SrAgGaN [P4/nmm, tetragonal] was studied in DFT (PBEsol), where its resistivity at 300 K equals 26 μΩ cm.
NiPdIn4 [P4/mmm] was studied in r2SCAN meta-GGA, where its resistivity at 300 K equals 6 μΩ cm.
Ti4RhCu [P4/mmm] was studied in DFT (PBEsol), where its resistivity at 300 K equals 23 μΩ cm.
Within r2SCAN meta-GGA, TiMoCN [P3̄m1, trigonal] is found to have a resistivity at 300 K of 49 μΩ cm.
Within DFT (PBEsol), ZnYSn₂ [I4/mmm, tetragonal] is found to have a resistivity at 300 K of 14 μΩ cm.
CuPSe [Pmn2₁, orthorhombic] was studied in DFT (PBEsol), where its resistivity at 300 K equals 29 μΩ cm.
TiVGe [Ima2, orthorhombic] was studied in DFT (PBEsol), where its resistivity at 300 K equals 43 μΩ cm.
YMgB₄ [P6/mmm, hexagonal] (superlattice with a 2 + 2 repeat) was studied in DFT (PBEsol), where its resistivity at 300 K equals 23 μΩ cm.
InAl₃N₂As₂ [P3m1, trigonal] (biaxially strained by -0.5% in the (112̄0) plane) was studied in DFT (PBEsol) (remark: doubtful), where its resistivity at 300 K equals 61 μΩ cm.
Within r2SCAN meta-GGA, Nb₃Ru₂Mo₂ [R3̄m, rhombohedral] is found to have a resistivity at 300 K of 41 μΩ cm.
RuAl₃ [Pmmn, orthorhombic] was studied in DFT (PBEsol), where its resistivity at 300 K equals 16 μΩ cm.
Mg₅Cu [P6̄2m, hexagonal] was studied in DFT (PBEsol), where its resistivity at 300 K equals 6 μΩ cm.